{"formula": "the reaction MoOCl4* → MoOCl3* + Cl* on Mo(110) precovered with 3.6 C2H5 per nm²", "case": "1.12 nm² cell", "xc": "RPBE//rev-vdW-DF2", "remark": "the layer rearranges into a higher form than its reference, and a lower one may exist; the top lies below the separated reactants or products", "TS energy vs. gas-phase reactant [eV]": -2.86}
{"formula": "the reaction Al(CH3CH(CH2)CH3)2(dmap)* → Al(CH3CH(CH2)CH3)(dmap)* + CH3CH(CH2)CH3* on Al-terminated θ-CuAl2(001)", "case": "dmap: 1-dimethylamino-2-propoxide", "xc": "RPBE//rev-vdW-DF2", "TS energy vs. gas-phase reactant [eV]": 1.10}
{"formula": "the reaction Ni(iPr-amd)2* → Ni(iPr-amd)* + iPr-amd* on Al/Ni-terminated NiAl(110)", "case": "iPr-amd: N,N'-diisopropylacetamidinate", "xc": "RPBE//rev-vdW-DF2", "remark": "the barrier may be far too high, as the path may not begin at the reactant's lowest pose; only an estimate, as no saddle converged", "TS energy vs. gas-phase reactant [eV]": 2.22}
{"formula": "reaction HCl* → Cl* + H* on Si-terminated tetragonal MoSi2(112) precovered with 3.2 CH per nm²", "case": "lateral cell area: 1.24 nm²", "xc": "rev-vdW-DF2", "remark": "this method missed its lab check on clean surfaces' barriers; any barrier to entering the layer is left out", "TS energy vs. gas-phase reactant [eV]": -0.26}
{"formula": "reaction Ru(acac)2(CO)2* → Ru(acac)2(CO)* + CO* on Ru(0001) precovered with 5.0 H per nm²", "case": "1.59 nm² cell, acac: acetylacetonate", "xc": "rev-vdW-DF2", "remark": "this method missed its lab check on clean surfaces' barriers; the search may have missed a lower arrangement of the layer; any barrier to entering the layer is left out", "TS energy vs. gas-phase reactant [eV]": -2.61}
{"formula": "loss of one Cl atom from adsorbed RhCl(CO)2 to the Rh(111) surface, leaving Rh(CO)2* and Cl*, at a boron precoverage of 23.8 atoms per nm²", "case": "lateral cell area: 1.01 nm²", "xc": "RPBE//rev-vdW-DF2", "remark": "the layer has a lower arrangement that the search missed; the barrier may be too high, as the path starts above the reactants' lowest state; the saddle has no imaginary mode on a rigid slab; the surface itself rearranges; the layer rearranges into a lower form than its reference", "TS energy vs. gas-phase reactant [eV]": -2.65, "transition-state destabilization relative to the clean surface, both energies referenced to the gas (positive = less stable) [eV]": -0.93}
{"formula": "reaction Ir(MeCp)(chd)* → Ir(cyclo[C(CH2)CHCHCHCH])(chd)* + H* on Ir(111) precovered with 3.7 NH per nm²", "case": "1.61 nm² cell, chd: 1,3-cyclohexadiene", "xc": "RPBE//rev-vdW-DF2", "remark": "the search may have missed a lower arrangement of the layer; any barrier to entering the layer is left out", "TS energy vs. gas-phase reactant [eV]": 1.67}
{"formula": "reaction SiH3Cl* → SiH3* + Cl* on Si-terminated C54-TiSi2(111) precovered with 10.3 Cl per nm²", "case": "lateral cell area: 1.36 nm²", "xc": "RPBE//rev-vdW-DF2", "remark": "the layer has a lower arrangement that the search missed; the barrier may be too high, as the path starts above the reactants' lowest state; the surface itself rearranges; counts from the reactant's rearranged layer; the top may be too high, as its layer is in a higher form than the reactant's; may include a further rebuilding of the surface", "TS energy vs. gas-phase reactant [eV]": 3.43}